Simulation summary

crystal; symmetry; theory; remark; NbW₈–NbTa₈ mixing energy (I4/mmm endmembers as reference) [meV atom⁻¹]
NbTa6W2; Immm; WC; doubtful: it includes the strain energy of another functional's geometry; -43.62